DFT results

Formula  Symmetry  Method  Electron effective mass along an axis tilted 14 degrees from [10−1] [m₀]  Electron effective mass along an axis tilted 11 degrees from [101] [m₀]  Electron effective mass along the b axis [m₀]
TaSbO4  #7  DFT-r2SCAN  0.99  1.1  2.6